Computed values

* Bi2O3(SeO4) [P21, No. 4]: r2SCAN energy of the lowest non-altermagnetic order relative to the lowest altermagnetic order -15.9 meV per magnetic atom
* Mn2NiCu5 [P4/mmm]: r2SCAN energy of the lowest non-altermagnetic order relative to the lowest altermagnetic order -3.6 meV per magnetic atom
* AuCrS2 [P63/mmc, No. 194]: r2SCAN energy of the lowest non-altermagnetic order relative to the lowest altermagnetic order 3.7 meV per magnetic atom
* CuFeVO5 [Pnnm]: r2SCAN energy of the lowest non-altermagnetic order relative to the lowest altermagnetic order -63.1 meV per magnetic atom
* BaCu2O3 [I41/amd]: r2SCAN energy of the lowest non-altermagnetic order relative to the lowest altermagnetic order -8.9 meV per magnetic atom
* YFeSiO5 [C2/c, No. 15]: r2SCAN energy of the lowest non-altermagnetic order relative to the lowest altermagnetic order -3.3 meV per magnetic atom
* LuNiO3 perovskite [P21/c, No. 14]: r2SCAN+U energy of the lowest non-altermagnetic order relative to the lowest altermagnetic order -24.2 meV per magnetic atom
* Fe2AsN [P4/mmm, No. 123]: r2SCAN energy of the lowest non-altermagnetic order relative to the lowest altermagnetic order -113.2 meV per magnetic atom
* MgV3Si2O8 [C2/c, No. 15]: r2SCAN+U energy of the lowest non-altermagnetic order relative to the lowest altermagnetic order -1.4 meV per magnetic atom
* Ni6FeO7 [P63/mmc, No. 194]: r2SCAN+U energy of the lowest non-altermagnetic order relative to the lowest altermagnetic order -49.7 meV per magnetic atom
* LuVO3 perovskite: r2SCAN+U energy of the lowest non-altermagnetic order relative to the lowest altermagnetic order -6.1 meV per magnetic atom
* SrCoP [I41md, No. 109]: r2SCAN energy of the lowest non-altermagnetic order relative to the lowest altermagnetic order -58.7 meV per magnetic atom